Formula & Symmetry & System & Method & Remark & Mean electronic relative permittivity & Long-wavelength refractive index (mean over directions) \\
\hline
ZnAlSbTe & R3m, no. 160 & uniaxially strained by +1% along [11̄00] & DFT-PBEsol & doubtful & 10.54 & 3.247 \\
Ga₂Al₂BP₅ & R3m, no. 160 & - & DFT-PBEsol & doubtful & 9.755 & 3.123 \\